Computed values

We ran PBE0-D3(BJ)/SMD//B3LYP-D4 with no outer waters and a literature proton hydration energy on the acid dissociation [TaO(H3SiO4)(OH)3(H2O)]⁻ ⇌ [TaO(H2SiO4)(OH)3(H2O)]²⁻ + H⁺ in aqueous solution (ligand, in any protonation state: silicate) (remark: the same calculation in ωB97M-V/SMD missed its lab check; the method's mean absolute error on like measurements is 4.1 log units) and found that its acid dissociation constant (pKa) at 25 °C is 15.0.
We ran LC-ωPBE-D3(BJ)/SMD//B3LYP-D4 with no outer waters and a literature proton hydration energy on the dissociation equilibrium [Hg(C2H7NO)(H2O)3]²⁺ ⇄ H⁺ + [Hg(C2H7NO)(OH)]⁺ + 2 H2O in aqueous medium (ligand, in any protonation state: ethanolamine) (remark: the same calculation in ωB97M-V/SMD missed its lab check; the method's mean absolute error on like measurements is 4.1 log units) and found that its acid dissociation constant (pKa) at 25 °C is -4.1.
We ran PBE0-D3(BJ)/SMD//B3LYP-D4 with no outer waters and a literature proton hydration energy on the aqueous equilibrium [Ni(C2H3N3)2(H2O)4]²⁺ ⇌ [Ni(C2H2N3)(C2H3N3)(H2O)4]⁺ + H⁺ (ligand, in any protonation state: 1,2,4-triazole) (remark: the same calculation in ωB97M-V/SMD missed its lab check; the method's mean absolute error on like measurements is 4.1 log units) and found that its acid dissociation constant (pKa) at 25 °C is 7.3.
We ran r2SCAN-D4/SMD//B3LYP-D4 with 12 explicit outer waters on the acid dissociation [Mg(C6H5O7)(H2O)3]⁻ ⇌ [Mg(C6H5O7)(OH)(H2O)2]²⁻ + H⁺ in aqueous solution (ligand, in any protonation state: citrate) (remark: the same calculation in ωB97M-V/SMD missed its lab check; the method's mean absolute error on like measurements is 2.6 log units) and found that its acid dissociation constant (pKa) at 25 °C is 11.9.
We ran PBE0-D3(BJ)/SMD//B3LYP-D4 with no outer waters and a literature proton hydration energy on the reaction [Ca(HSO4)(H2O)7]⁺(aq) ⇌ [Ca(SO4)(H2O)7](aq) + H⁺(aq) (ligand, in any protonation state: sulfate) (remark: the same calculation in ωB97M-V/SMD missed its lab check; the method's mean absolute error on like measurements is 4.1 log units) and found that its acid dissociation constant (pKa) at 25 °C is 3.1.
When the aqueous equilibrium [Cd(C6H6O7)(H2O)3] + 2 H2O ⇌ [Cd(C6H5O7)(H2O)5]⁻ + H⁺ (ligand, in any protonation state: citrate) is calculated with ωB97M-V/SMD//B3LYP-D4 with no outer waters and a literature proton hydration energy (remark: this method missed its lab check; the method's mean absolute error on like measurements is 4.1 log units), the acid dissociation constant (pKa) at 25 °C is 5.7 and the standard molar Gibbs energy of reaction at 25 °C is 32.3 kJ/mol.
When [Ru(C2H3N3)2(H2O)4]³⁺(aq) ⇌ [Ru(C2H3N3)2(OH)(H2O)3]²⁺(aq) + H⁺(aq) (ligand, in any protonation state: 1,2,4-triazole) is calculated with PBE0-D3(BJ)/SMD//B3LYP-D4 with no outer waters and a literature proton hydration energy (remark: the same calculation in ωB97M-V/SMD missed its lab check; the method's mean absolute error on like measurements is 4.1 log units), the acid dissociation constant (pKa) at 25 °C is -3.2.
We ran PBE0-D3(BJ)/SMD//B3LYP-D4 with 12 explicit outer waters on the aqueous equilibrium [Ce(C2H7O7P2)(H2O)7]³⁺ ⇌ [Ce(C2H6O7P2)(H2O)7]²⁺ + H⁺ (ligand, in any protonation state: 1-hydroxyethane-1,1-diphosphonate) (remark: the same calculation in ωB97M-V/SMD missed its lab check; the method's mean absolute error on like measurements is 2.2 log units) and found that its acid dissociation constant (pKa) at 25 °C is -4.6.
We ran ωB97M-V/C-PCM//B3LYP-D4 with no outer waters and a literature proton hydration energy on H⁺ release from [Bi(HSO4)(H2O)7]²⁺ yielding [Bi(SO4)(H2O)6]⁺ + H2O in water (ligand, in any protonation state: sulfate) (remark: the same calculation in ωB97M-V/SMD missed its lab check) and found that its acid dissociation constant (pKa) at 25 °C is -9.8.
We ran r2SCAN-D4/SMD//B3LYP-D4 with 12 explicit outer waters on [Sn(H3SiO4)(OH)3(H2O)2] = [Sn(H3SiO4)(OH)4(H2O)]⁻ + H⁺ in aqueous solution (ligand, in any protonation state: silicate) (remark: the same calculation in ωB97M-V/SMD missed its lab check; the method's mean absolute error on like measurements is 2.6 log units) and found that its acid dissociation constant (pKa) at 25 °C is 3.1.
When [Mn(C4H4O6)(H2O)3] = [Mn(C4H3O6)(H2O)3]⁻ + H⁺ in aqueous solution (ligand, in any protonation state: L-tartrate) is calculated with PBE0-D3(BJ)/SMD//B3LYP-D4 with 12 explicit outer waters (remark: the same calculation in ωB97M-V/SMD missed its lab check; the method's mean absolute error on like measurements is 2.2 log units), the acid dissociation constant (pKa) at 25 °C is 5.9.
When the reaction [Ba(H3SiO4)(H2O)8]⁺(aq) ⇌ [Ba(H2SiO4)(H2O)8](aq) + H⁺(aq) (ligand, in any protonation state: silicate) is calculated with ωB97M-V/SMD//B3LYP-D4 with 12 explicit outer waters (remark: this method missed its lab check; the method's mean absolute error on like measurements is 1.6 log units), the acid dissociation constant (pKa) at 25 °C is 8.9 and the standard molar Gibbs energy of reaction at 25 °C is 51.0 kJ/mol.
We ran ωB97M-V/SMD//B3LYP-D4 with 12 explicit outer waters on the aqueous equilibrium [Cr(C6H6O7)(H2O)4]⁺ ⇌ [Cr(C6H5O7)(H2O)3] + H2O + H⁺ (ligand, in any protonation state: citrate) (remark: this method missed its lab check; the method's mean absolute error on like measurements is 1.6 log units) and found that its acid dissociation constant (pKa) at 25 °C is 0.4 and its standard molar Gibbs energy of reaction at 25 °C is 2.5 kJ/mol.
When the formation of neutral [La(C6H5O7)(H2O)6] plus H2O and H⁺ from the [La(C6H6O7)(H2O)7]⁺ cation in water (ligand, in any protonation state: citrate) is calculated with r2SCAN-D4/SMD//B3LYP-D4 with 12 explicit outer waters (remark: the same calculation in ωB97M-V/SMD missed its lab check; the method's mean absolute error on like measurements is 2.6 log units), the acid dissociation constant (pKa) at 25 °C is -1.7.
When the acid–base equilibrium [Al(C2H4NO2)(H2O)4]²⁺ ⇌ H⁺ + [Al(C2H4NO2)(OH)(H2O)3]⁺ in aqueous medium (ligand, in any protonation state: glycinate) is calculated with r2SCAN-D4/SMD//B3LYP-D4 with no outer waters and a literature proton hydration energy (remark: the same calculation in ωB97M-V/SMD missed its lab check; the method's mean absolute error on like measurements is 4.0 log units), the acid dissociation constant (pKa) at 25 °C is 0.1.
When [Ce(C10H13N2O8)(H2O)2] = [Ce(C10H12N2O8)(H2O)2]⁻ + H⁺ in aqueous solution (ligand, in any protonation state: ethylenediaminetetraacetate) is calculated with PBE0-D3(BJ)/SMD//B3LYP-D4 with 12 explicit outer waters (remark: the same calculation in ωB97M-V/SMD missed its lab check; the method's mean absolute error on like measurements is 2.2 log units), the acid dissociation constant (pKa) at 25 °C is 3.9.
We ran ωB97M-V/C-PCM//B3LYP-D4 with no outer waters and a literature proton hydration energy on the acid dissociation [Fe(C2H5O7P2)(H2O)4]⁻ ⇌ [Fe(C2H4O7P2)(H2O)4]²⁻ + H⁺ in aqueous solution (ligand, in any protonation state: 1-hydroxyethane-1,1-diphosphonate) (remark: the same calculation in ωB97M-V/SMD missed its lab check) and found that its acid dissociation constant (pKa) at 25 °C is 13.5.
We ran PBE0-D3(BJ)/SMD//B3LYP-D4 with 12 explicit outer waters on the reaction [Ta(C2H3O2)2(OH)3] + H2O ⇌ [TaO(C2H3O2)2(OH)2(H2O)]⁻ + H⁺ in aqueous solution (ligand, in any protonation state: acetate) (remark: the same calculation in ωB97M-V/SMD missed its lab check; the method's mean absolute error on like measurements is 2.2 log units) and found that its acid dissociation constant (pKa) at 25 °C is 0.4.
When the aqueous equilibrium [Sr(C2H5O7P2)(H2O)7]⁻ ⇌ [Sr(C2H4O7P2)(H2O)5]²⁻ + 2 H2O + H⁺ (ligand, in any protonation state: 1-hydroxyethane-1,1-diphosphonate) is calculated with PBE0-D3(BJ)/SMD//B3LYP-D4 with no outer waters and a literature proton hydration energy (remark: the same calculation in ωB97M-V/SMD missed its lab check; the method's mean absolute error on like measurements is 4.1 log units), the acid dissociation constant (pKa) at 25 °C is 14.2.
When the acid–base equilibrium [Y(C5H7O2)(H2O)6]²⁺ ⇌ H⁺ + [Y(C5H7O2)(OH)(H2O)5]⁺ in aqueous medium (ligand, in any protonation state: acetylacetonate) is calculated with r2SCAN-D4/SMD//B3LYP-D4 with 12 explicit outer waters (remark: the same calculation in ωB97M-V/SMD missed its lab check; the method's mean absolute error on like measurements is 2.6 log units), the acid dissociation constant (pKa) at 25 °C is 4.7.
We ran DLPNO-CCSD(T)/CBS//B3LYP-D4 plus ωB97M-V/SMD solvation with no outer waters and a literature proton hydration energy on the aqueous equilibrium [Ru(C2H7NO)(H2O)4]²⁺ + H2O ⇌ [Ru(C2H7NO)(OH)(H2O)4]⁺ + H⁺ (ligand, in any protonation state: ethanolamine) (remark: the same calculation in ωB97M-V/SMD missed its lab check; the method's mean absolute error on like measurements is 4.4 log units) and found that its acid dissociation constant (pKa) at 25 °C is 13.3.
When the acid–base equilibrium [TiF(H2O)5]²⁺ ⇌ H⁺ + [TiF(OH)(H2O)4]⁺ in aqueous medium is calculated with ωB97M-V/SMD//B3LYP-D4 with no outer waters and a literature proton hydration energy (remark: this method missed its lab check; the method's mean absolute error on like measurements is 4.1 log units), the acid dissociation constant (pKa) at 25 °C is 0.3 and the standard molar Gibbs energy of reaction at 25 °C is 1.7 kJ/mol.
We ran PBE0-D3(BJ)/SMD//B3LYP-D4 with no outer waters and a literature proton hydration energy on Ce(C2H5O7P2)(H2O)6(aq) = Ce(C2H4O7P2)(H2O)4⁻ + 2 H2O + H⁺ (ligand, in any protonation state: 1-hydroxyethane-1,1-diphosphonate) (remark: the same calculation in ωB97M-V/SMD missed its lab check; the method's mean absolute error on like measurements is 4.1 log units) and found that its acid dissociation constant (pKa) at 25 °C is 11.3.
We ran PBE0-D3(BJ)/SMD//B3LYP-D4 with 12 explicit outer waters on the reaction [Au(C2H7NO)(H2O)]⁺(aq) ⇌ [Au(C2H7NO)(OH)](aq) + H⁺(aq) (ligand, in any protonation state: ethanolamine) (remark: the same calculation in ωB97M-V/SMD missed its lab check; the method's mean absolute error on like measurements is 2.2 log units) and found that its acid dissociation constant (pKa) at 25 °C is 4.3.
When the acid–base equilibrium [RhCl(H2O)5]²⁺ ⇌ H⁺ + [RhCl(OH)(H2O)4]⁺ in aqueous medium is calculated with ωB97M-V/SMD//B3LYP-D4 with no outer waters and a literature proton hydration energy (remark: this method missed its lab check; the method's mean absolute error on like measurements is 4.1 log units), the acid dissociation constant (pKa) at 25 °C is -2.4 and the standard molar Gibbs energy of reaction at 25 °C is -13.8 kJ/mol.
When the reaction [Ce(C6H5O7)(H2O)5]⁺(aq) ⇌ [Ce(C6H5O7)(OH)(H2O)4](aq) + H⁺(aq) (ligand, in any protonation state: citrate) is calculated with r2SCAN-D4/SMD//B3LYP-D4 with no outer waters and a literature proton hydration energy (remark: the same calculation in ωB97M-V/SMD missed its lab check; the method's mean absolute error on like measurements is 4.0 log units), the acid dissociation constant (pKa) at 25 °C is 2.8.
When the aqueous equilibrium [Cu(NO3)(H2O)5]⁺ ⇌ [Cu(NO3)(OH)(H2O)3] + H2O + H⁺ (ligand, in any protonation state: nitrate) is calculated with ωB97M-V/SMD//B3LYP-D4 with 12 explicit outer waters (remark: this method missed its lab check; the method's mean absolute error on like measurements is 1.6 log units), the acid dissociation constant (pKa) at 25 °C is 4.2 and the standard molar Gibbs energy of reaction at 25 °C is 24.3 kJ/mol.
When the reaction [Pd(HSO4)(H2O)3]⁺(aq) ⇌ [Pd(SO4)(H2O)3](aq) + H⁺(aq) (ligand, in any protonation state: sulfate) is calculated with ωB97M-V/C-PCM//B3LYP-D4 with no outer waters and a literature proton hydration energy (remark: the same calculation in ωB97M-V/SMD missed its lab check), the acid dissociation constant (pKa) at 25 °C is -8.1.
When the reaction [Ba(C6H4O2)(H2O)6] + H2O ⇌ [Ba(C6H4O2)(OH)(H2O)6]⁻ + H⁺ in aqueous solution (ligand, in any protonation state: catecholate) is calculated with r2SCAN-D4/SMD//B3LYP-D4 with 12 explicit outer waters (remark: the same calculation in ωB97M-V/SMD missed its lab check; the method's mean absolute error on like measurements is 2.6 log units), the acid dissociation constant (pKa) at 25 °C is 10.8.
When [Sn(C2H4NO2)(OH)3(H2O)] = [Sn(C2H4NO2)(OH)4]⁻ + H⁺ in aqueous solution (ligand, in any protonation state: glycinate) is calculated with PBE0-D3(BJ)/SMD//B3LYP-D4 with no outer waters and a literature proton hydration energy (remark: the same calculation in ωB97M-V/SMD missed its lab check; the method's mean absolute error on like measurements is 4.1 log units), the acid dissociation constant (pKa) at 25 °C is 6.5.
When the reaction [Ru(CH3N5)2(OH)2(H2O)2]⁺(aq) ⇌ [Ru(CH2N5)(CH3N5)(OH)2(H2O)2](aq) + H⁺(aq) (ligand, in any protonation state: 5-aminotetrazolate) is calculated with r2SCAN-D4/SMD//B3LYP-D4 with 12 explicit outer waters (remark: the same calculation in ωB97M-V/SMD missed its lab check; the method's mean absolute error on like measurements is 2.6 log units), the acid dissociation constant (pKa) at 25 °C is 0.9.
We ran ωB97M-V/C-PCM//B3LYP-D4 with no outer waters and a literature proton hydration energy on the reaction [Mg(HSO4)(H2O)5]⁺(aq) ⇌ [Mg(SO4)(H2O)5](aq) + H⁺(aq) (ligand, in any protonation state: sulfate) (remark: the same calculation in ωB97M-V/SMD missed its lab check) and found that its acid dissociation constant (pKa) at 25 °C is -3.7.